First-principles data

[r2SCAN] amorphous 2:1:1 indium-gallium-zinc oxide, O atom (neighbours Zn at 1.91 Å (which has 4 O), Zn at 1.98 Å (4 O), In at 2.20 Å (5 O), In at 2.39 Å (6 O); 2.67 Å from the defect) at an O vacancy (charge +2; the missing O was bonded to 3 In and 1 Zn; nearest metals In at 2.2 Å, In at 2.6 Å, Zn at 2.7 Å, In at 2.7 Å and In at 3.3 Å) (remark: not checked against measurements; a learned potential made the glass; includes a lasting rearrangement of the glass; without the cell's charged background, about 0.2 eV higher per unit of positive charge; with the core hole its sign may differ): initial-state O 1s core-level binding energy shift relative to the O average in the defect-free film = 0.48 eV, O 1s binding energy shift in the initial-state approximation, relative to the same atom without the defect = 0.97 eV
[r2SCAN ΔSCF] low quartz (silicon(IV) oxide), H at an interstitial site neighboring a Hf-on-Si substitution (Hᵢ–Hf(Si)), charge -1, atom: O with 1 Si at 1.63 Å and 1 Hf at 1.99 Å, 2.0 Å from the defect (remark: such values missed their lab check): change in oxygen 1s binding energy from its perfect-crystal value = -3.10 eV, initial-state contribution to the O 1s core-level shift relative to the perfect crystal = -2.29 eV, ΔEB(O 1s) due to final-state effects (vs. the pristine host) = -0.81 eV
[transition-state theory on r2SCAN+rVV10] bare Mo(110) slab, reaction [C6H5N]H* + AlEt3 → [C6H5N]AlEt2* + C2H6 (AlEt3 = triethylaluminium) at a full inhibitor layer of aniline (bound by aniline → C6H6N* + ½ H2; 2.6 per nm²), 1.54 nm² surface unit cell, gas-phase pressure of 10 Pa (remark: not checked against measurements; with estimated vibrations): log₁₀ of the net reaction rate per surface site (s⁻¹) at 150 °C, side reactions ignored = -2.0, log₁₀ of the net reaction rate per surface site (s⁻¹) at 250 °C, side reactions ignored = -2.1, log₁₀ of the net reaction rate per surface site (s⁻¹) at 350 °C, side reactions ignored = -2.2
[r2SCAN] amorphous 1:1:2 indium-gallium-zinc oxide, O atom (bonded to 1 In, 1 Ga and 2 Zn; 3.45 Å from the defect) at interstitial H (charge -1; as a hydroxyl; nearest metals Zn at 2.4 Å, Zn at 2.5 Å, In at 2.7 Å, Zn at 2.8 Å and Zn at 3.3 Å) (remark: not checked against measurements; a learned potential made the glass; metals trap two of the electrons, and in HSE06 such forms are almost never as stable as charge +1; includes a lasting rearrangement of the glass; without the cell's charged background, about 0.2 eV higher per unit of positive charge; with the core hole its sign may differ): initial-state O 1s core-level binding energy shift relative to the O average in the defect-free film = 0.46 eV, O 1s binding energy shift in the initial-state approximation, relative to the same atom without the defect = 0.33 eV
[rev-vdW-DF2] Zr₃Si (P4₂/n): formation enthalpy at 298 K including harmonic vibrational contributions = -0.572 eV atom⁻¹
[CCSD(T)//PBE0-D3(BJ)] the gas-phase reaction Al(iPr-amd)Cl2 → Al(iPr-amd)Cl + Cl, iPr-amd: N,N'-diisopropylacetamidinate (remark: not checked against measurements): heat of reaction, ΔH, at 298 K = 517.9 kJ mol⁻¹
[rev-vdW-DF2//r2SCAN+rVV10] a-Si₃N₄ with 4.3 NH₂/nm² and 4.3 NH/nm², reaction [C11H19O2]* + Ru(EtCp)2 → EtCp* + [C11H19O2]Ru(EtCp) (Ru(EtCp)2 = bis(ethylcyclopentadienyl)ruthenium) at a full inhibitor layer of 2,2,6,6-tetramethyl-3,5-heptanedione (enol) (bound by Hthd + NH2* → C11H19O2* + NH3; 1.7 per nm²), less one molecule per cell,, surface cell area 1.16 nm² (remark: not checked against measurements; from a constrained structure, not a true saddle; its edge-sharing tetrahedra may be unusually reactive; one patch of a glass that a learned potential made; the reference layer relaxed to a lower form; the slab has a lower form): transition-state energy relative to the separated reactants = 6.31 eV
[HISS + one-dimensional multiphonon theory with HSE06 coupling] monoclinic hafnium dioxide, H at an interstitial site neighboring a C-on-O substitution (Hᵢ–C(O)), at the O site with 3 Hf neighbors (average distance 2.08 Å), spin moment 0 μB in the +3 charge state and 1 μB in the +2 charge state, with the +3 charge state in a metastable structure (remark: it has rearranged away from the named sites; one charge is never the lowest (negative U); the carrier changes its orbital on the way; one vibration describes it poorly; from an extrapolated curve; near or past the s-wave limit, so it only shows fast capture; such values missed their lab check badly, and real capture can be far faster): σn (direct multiphonon, 300 K, q = +3) = 2.5e-14 cm²
[rev-vdW-DF2] hydroxylated monoclinic ZrO2(-111), with 4.5 bridging OH per nm², band of the bend of OH bonded to two Zr (the 4th highest in wavenumber of 4 such; one mode per cell) at the reacting site after the step O-H* + MoO2Cl2 → O-MoO2Cl* + HCl, 1.3 nm² cell (remark: not checked against measurements; the product may have lower forms): IR intensity per cell with the field normal to the surface = 14 km/mol
[LDA] (Ga, Cl) co-doped anatase TiO₂ (1 Ga_Ti + 1 Cl_O in 8 f.u.), relaxed to zero stress, lowest-energy configuration sampled, SG P1, axes as in ideal anatase, a ≤ b (remark: the same calculation in r2SCAN+rVV10 missed its lab check): soft-mode frequency along the a axis = 306 cm⁻¹, soft phonon frequency for polarization along b = 309 cm⁻¹, soft-mode frequency along the c axis = 414 cm⁻¹, soft-mode fraction of the ionic dielectric constant along a = 0.15, soft-mode fraction of the ionic dielectric constant along b = 0.33, soft-mode fraction of the ionic dielectric constant along c = 0.22
[HSE06 on r2SCAN geometries] amorphous indium gallium oxide with an atomic In:Ga ratio of 2:1, Ga atom (bonded to 4 O; 3.25 Å from the defect) at interstitial H (charge -1; as H on metal; nearest metals In at 1.9 Å, In at 2.0 Å, In at 2.4 Å, Ga at 2.7 Å and Ga at 3.2 Å) (remark: such values missed their lab check; a learned potential made the glass; usually not the lowest form at this charge; the sign means little, as η is near 1): ⁷¹Ga quadrupolar coupling constant C_Q = 8.9 MHz
[r2SCAN+rVV10] AlMe3 adsorbed on bare Si(111), with adatoms and rest atoms (2×2), undissociated, 0.65 molecules/nm² (remark: this method missed its lab check; counts from the monomer, though the vapour can be largely dimers; at best metastable, as a reacted form is lower in r2SCAN+rVV10): adsorption energy, defined as E(adsorbate/surface) − E(surface) − E(free adsorbate) = -1.14 eV